First-principles data

formula	space group	theory	result
ScMgZr$_2$N	No. 123	r²SCAN	free-carrier plasma energy without interband screening 3.76 eV; lowest plasmon frequency 13.80 eV; absorptance averaged over the solar spectrum in the opaque limit 48 %; VLT (10 nm film) 26 %; width of the hyperbolic region 0.00 eV; average interband ε₂ between 800 and 2500 nm 20
MnSb$_4$SeS$_6$	No. 12	r2SCAN+rVV10 shifted to the HSE06 gap	long-wavelength refractive index 3.81; high-frequency dielectric constant 14.5; n at 589 nm 4.13; Δn (long-wavelength limit) 1.016; birefringence at 589 nm 0.753; photon energy hν at the 1 per micron onset of direct absorption 1.15 eV
CaMnGe$_3$	No. 194	r²SCAN	interband ε$_2$ at 0.5 eV 13; interband ε$_2$ at 0.75 eV 16; interband ε$_2$ at 1 eV 24; interband ε$_2$ at 1.25 eV 33; interband ε$_2$ at 1.5 eV 31; interband ε$_2$ at 2 eV 26
Zr$_2$Be$_2$Zn	No. 65	r²SCAN	size of the Be NMR quadrupolar coupling C$_Q$ 0.403 MHz; position of the highest-frequency peak in the beryllium NQR spectrum 0.221 MHz; principal component of the electric field gradient at the zinc site 4.15 ×10²¹ V/m²; zinc electric field gradient (EFG) asymmetry parameter 0.97; size of the Zn NMR quadrupolar coupling C$_Q$ 12.2 MHz; position of the highest-frequency peak in the zinc NQR spectrum 3.25 MHz
Y$_3$NiRh$_2$In$_3$	No. 189	r²SCAN	average interband ε₂ between 800 and 2500 nm 39
FeGeOS	Pca21	r2SCAN shifted to the HSE06 gap	long-wavelength refractive index 2.54; high-frequency dielectric constant 6.46; n at 589 nm 2.86; Δn (long-wavelength limit) 0.228; birefringence at 589 nm 0.377; photon energy hν at the 1 per micron onset of direct absorption 2.32 eV
Pd$_5$In$_2$Ge	No. 55	r²SCAN	CIE 1976 lightness 79; a* value 0.00; b* value 7; metric chroma C*$_{ab}$ 7
Ni$_{12}$Zn$_3$Al	No. 123	r²SCAN	Fermi-level DOS projected onto Ni 3d orbitals (per eV per Ni atom) 0.65; Fermi-level DOS projected onto Zn 3d orbitals (per eV per Zn atom) 0.024; Fermi-level DOS projected onto Al 3p orbitals (per eV per Al atom) 0.14
MgFeCo$_2$C	No. 12	r²SCAN	single-crystal elastic constant C44 73.5 GPa; single-crystal elastic constant C55 77.2 GPa; single-crystal elastic constant C66 115 GPa; single-crystal elastic constant C15 -3.1 GPa; single-crystal elastic constant C25 17.8 GPa; single-crystal elastic constant C35 -9.6 GPa
K2ZnPu3O12	P-1	HSE06	calculated electronic band gap 2.46 eV
Tl$_3$CoCl$_5$	No. 140	r2SCAN+U+rVV10	shear modulus 10.7 GPa; Young's modulus of elasticity 28.1 GPa; Poisson's ratio (μ) 0.31; calculated density 5.75 g cm⁻³; bulk modulus (K) 24.1 GPa; elastic anisotropy (universal index) 0.85
FeIr$_4$Al$_5$	No. 123	r²SCAN	Drude plasma energy ħΩ_p 4.50 eV; root-mean-square Fermi velocity 8.30 ×10⁵ m/s; product of electrical resistivity ρ and carrier mean free path λ 21.4 ×10⁻¹⁶ Ω m²; minimum plasma energy ħω_p 3.49 eV; largest principal value of ω$_p$ 4.93 eV; figure of merit ρλ along the optimal transport axis 17.9 ×10⁻¹⁶ Ω m²
C$_{24}$H$_{14}$F$_{12}$N$_4$O$_8$Rh$_2$	No. 2	r2SCAN+SOC	hole-band spin splitting 0.00 meV; k-linear spin-splitting coefficient of the valence band 0.00 eV Å; energy separation of the spin-split conduction bands 0.00 meV; linear spin-splitting coefficient of the conduction band 0.00 eV Å
Cd$_2$TeSe	No. 156	r2SCAN+rVV10	B/G ratio 3.54; longitudinal sound velocity 3.38 km s⁻¹; transverse acoustic velocity 1.53 km s⁻¹; average sound speed v$_{avg}$ 1.72 km s⁻¹; Debye temp. 163 K; minimum lattice thermal conductivity 0.36 W m-1 K-1
Ta4Au2CN	P-3m1	r²SCAN	density of states at the Fermi level 0.43 per eV per atom
C$_{13}$H$_{19}$NO$_7$	No. 4	r2SCAN+rVV10	formation enthalpy -0.40 eV per atom